Crystal, Case, Functional, Remark, Stable charge across the gap of amorphous InGaZn4O7 [e]
Al replacing Zn near the interface of an amorphous Al₂O₃ layer on amorphous InGaZn₄O₇, "site in the amorphous InGaZn₄O₇ film, 2.4 Å off interface 2, CN = 4 (O)", TASK, one site in one model; shallow levels aren't counted, 1